Simulation summary

At the rev-vdW-DF2 level, the reaction Al(C2H5)3F* → Al(C2H5)3* + F* on Al-terminated RuAl(100) (remark: this method puts whole depositions too far uphill) shows an energy of reaction with all species adsorbed separately of 0.06 eV.
According to r2SCAN+rVV10, the reaction O-H* + CoCp2 → O-Co(C5H5)* + CpH (CoCp2 = bis(cyclopentadienyl)cobalt) on amorphous SiO₂ with 4.1 OH/nm² (cell footprint 1.45 nm²) (remark: not checked against measurements; its electronic state is in doubt; one patch of a glass that a learned potential made; other bonds change too; the slab has a lower form) has a reaction energy including product desorption, relative to the separated reactants of 0.54 eV and a byproduct desorption energy, E_des of 1.19 eV.
At the RPBE//r2SCAN+rVV10 level, the etch step *RhF2 + *F → RhF3(g) (the Rh is an adatom, and takes F from the terrace) on Rh(111) with 4.0×10¹⁴ cm⁻² F adsorbed on the terrace (simulation cell with a 0.99 nm² cross-section parallel to the surface) (remark: not checked against measurements; its electronic state is in doubt; r2SCAN+rVV10's magnetism here may be an artefact) shows a ΔE to the adsorbed final state, prior to desorption of 0.39 eV and an E(adsorbed product, lowest form found) − E(reactant state) of -0.11 eV.
According to RPBE//rev-vdW-DF2, cyclo[CH₂CH₂CH₂CHCH]* → cyclo[CH₂CH₂CHCHCH]* + H* on the Si-terminated (101̄2) surface of NbSi₂ (remark: not checked against measurements) has an energy of reaction with all species adsorbed separately of 0.07 eV.
According to RPBE//rev-vdW-DF2, MoCl₃* → MoCl₂* + Cl* on the Si-terminated Mo₅Si₃(110) surface (remark: this method puts whole depositions too far uphill) has an energy of reaction with all species adsorbed separately of -0.06 eV.
At the RPBE//rev-vdW-DF2 level, the surface step CH₂CH* + O* → C₂H₂* + OH* on the (101̄1) face of ruthenium (remark: not checked against measurements) shows an energy of reaction with all species adsorbed separately of 0.06 eV.
At the RPBE//rev-vdW-DF2 level, the elementary step SiFCH₃* → CH₃* + SiF* on the Ru/Si-terminated (110) surface of RuSi in the CsCl structure type (remark: not checked against measurements) shows an energy of reaction with all species adsorbed separately of 0.88 eV.
According to HSE06-D3(BJ)//r2SCAN+rVV10, the reaction [C4H7O2]* + MoO2Cl2 → Cl* + [C4H7O2]MoO2Cl at a full inhibitor layer of butanoic acid (bound by nPrCOOH + NH2* → C4H7O2* + NH3; 4.3 per nm²), less one molecule per cell, on amorphous Si₃N₄, surface groups: 4.3 NH₂/nm² + 4.3 NH/nm² (cell footprint 1.16 nm²) (remark: not checked against measurements; its edge-sharing tetrahedra may be unusually reactive; one patch of a glass that a learned potential made; the slab has a lower form) has a reaction energy to the adsorbed products, relative to the separated reactants of -0.27 eV and a reaction energy including product desorption, relative to the separated reactants of 0.62 eV.
According to r2SCAN+rVV10//rev-vdW-DF2, the reaction Ti(N(CH3)2)3(Cp)* → Ti(cyclo[CCHCHCHCH])(N(CH3)2)3* + H* on Al-terminated γ-TiAl(110) (remark: this method puts whole depositions too far uphill; the slab's lower magnetic state isn't used) has an energy of reaction with all species adsorbed separately of -0.45 eV.
At the r2SCAN+rVV10//rev-vdW-DF2 level, ScI₃ + Al → ScI₂ + AlI (all species adsorbed on Al/Sc-terminated Al₃Sc(111)) (remark: this method puts whole depositions too far uphill) shows an energy of reaction with all species adsorbed separately of 0.83 eV.
According to r2SCAN+rVV10, the reaction Si-H + HF → Si-F + H2 of one molecule with one Si-H bond in amorphous SiC:H dielectric whose H atomic fraction is 42% (represented by Si₄₀C₄₄H₆₀) (a single 1.48 Å bond taken as typical, Si under attack has 1 Si–H and 3 Si–C bonds, leaving H is bonded to 1 Si) (remark: this method missed its lab check on reaction energies; the glass is a bond-switching model) has a reaction energy E_rxn (w.r.t. the isolated molecule and bare glass, by-product outgassed, negative if downhill) of -1.31 eV.
According to RPBE//rev-vdW-DF2, the surface reaction Al(CH₃CH(CH₂)CH₃)3F(ads) → Al(CH₃CH(CH₂)CH₃)2F(ads) + CH₃CH(CH₂)CH₃(ads) on aluminum-terminated Al₃Ta(110) (remark: this method puts whole depositions too far uphill) has an energy of reaction with all species adsorbed separately of -0.36 eV.
At the RPBE//rev-vdW-DF2 level, the reaction Ni(CH2CHCH2)(Cp)* → Ni(CH2CHCH)(Cp)* + H* on Si-terminated NiSi2(111) (remark: this method puts whole depositions too far uphill) shows an energy of reaction with all species adsorbed separately of -0.18 eV.
At the optB88-vdW//rev-vdW-DF2 level, the reaction SiC* → C* + Si* on Al/Co-terminated CoAl(110) (remark: not checked against measurements) shows an energy of reaction with all species adsorbed separately of -0.55 eV.
At the optB88-vdW//r2SCAN+rVV10 level, the reaction MoOCl4 → MoOCl3* + Cl* at a full inhibitor layer of butanethiol (bound by BuSH → C4H9S* + ½ H2; 5.6 per nm²) on bare TiN(100) (1.78 nm² cell) (remark: not checked against measurements; other bonds change too; the inhibitors move aside, over an unknown barrier; the reference layer relaxed to a lower form) shows a reaction energy to the adsorbed products, relative to the separated reactants of 0.12 eV.
According to r2SCAN+rVV10//rev-vdW-DF2, scission of surface-bound Si₂ to 2 surface-bound Si atoms on the Al/Ni termination of NiAl(110) (remark: not checked against measurements) has an energy of reaction with all species adsorbed separately of 0.29 eV.
At the r2SCAN+rVV10 level, the reaction HfCl4 → HfCl3* + Cl* at a full inhibitor layer of methanethiol (bound by MeSH → CH3S* + ½ H2; 8.1 per nm²), less one molecule per cell, on pristine W(110) (cell footprint 1.48 nm²) (remark: not checked against measurements; a product has no bond to the surface, and might desorb; other bonds change too; the inhibitors move aside, over an unknown barrier; the reference layer relaxed to a lower form) shows a reaction energy to the adsorbed products, relative to the separated reactants of -0.69 eV.
At the optB88-vdW//rev-vdW-DF2 level, H transfer from adsorbed NH₃ to adsorbed acac, giving Hacac* + NH₂*, on Ir(111) (Hacac: acetylacetone (enol), acac: acetylacetonate) (remark: not checked against measurements) shows an energy of reaction with all species adsorbed separately of 0.45 eV.
At the PBE0-D3(BJ) on r2SCAN+rVV10 geometries level, the reaction Si-N + H2O → Si-OH + H-N of one molecule with one Si-N bond in amorphous Si2N2O (lowest found in a search over such bonds) (remark: the same calculation in r2SCAN+rVV10 missed its lab check on reaction energies; a learned potential made the glass) shows a ΔEr with respect to the isolated gas molecule and the empty glass host (exothermic if < 0) of -1.98 eV.
At the optB88-vdW//r2SCAN+rVV10 level, the reaction Mo(MeCp)(CO)2(NO) → Mo(MeCp)(CO)(NO)* + CO (Mo(MeCp)(CO)2(NO) = dicarbonyl(methylcyclopentadienyl)(nitrosyl)molybdenum) on AlN(0001) with 3/4 ML NH₂ and 1/4 ML NH₃ on the top-layer Al atoms (cell footprint 1.00 nm²) (remark: not checked against measurements; the polar slab has an unscreened field) shows a reaction energy to the adsorbed products, relative to the separated reactants of 0.34 eV, a reaction energy including product desorption, relative to the separated reactants of 0.60 eV and a byproduct desorption energy, E_des of 0.26 eV.
At the r2SCAN+rVV10 level, the reaction O-H* + Ru(EtCp)2 → O-Ru(EtCp)* + EtCpH (Ru(EtCp)2 = bis(ethylcyclopentadienyl)ruthenium) at a full inhibitor layer of 3-hexyne (bound by hexyne + H* → C6H11*; 2.5 per nm²) on amorphous HfO₂ with 6.7 OH/nm² (cell footprint 1.19 nm²) (remark: not checked against measurements; one patch of a glass that a learned potential made) shows a reaction energy including product desorption, relative to the separated reactants of 1.69 eV.
At the optB88-vdW//rev-vdW-DF2 level, SiHF* dissociation to SiF* and H* on C54-phase TiSi₂(131) with mixed Si/Ti termination (indexed with a < b < c) (remark: not checked against measurements) shows an energy of reaction with all species adsorbed separately of 0.16 eV.
At the rev-vdW-DF2 level, the reaction Mo(N(CH3)2)4* → Mo(N(CH3)2)3* + N(CH3)2* on Mo(321) (remark: this method puts whole depositions too far uphill) shows an energy of reaction with all species adsorbed separately of -2.25 eV.
According to PBE0-D3(BJ) on r2SCAN+rVV10 geometries, the reaction P-O + HF → P-F + H-O of one molecule with one P-O bond in PSG with a cation fraction P/(P + Si) of 1/9 (model Si₃₂P₄O₇₄) (for cleavage of an individual 1.58 Å P–O bond chosen for a low-lying transition state, target P bearing 4 O, departing O shared by 1 P and 1 Si, bridging angle 137°) (remark: the same calculation in r2SCAN+rVV10 missed its lab check on reaction energies; the glass is a bond-switching model) has a ΔEr with respect to the isolated gas molecule and the empty glass host (exothermic if < 0) of -0.59 eV.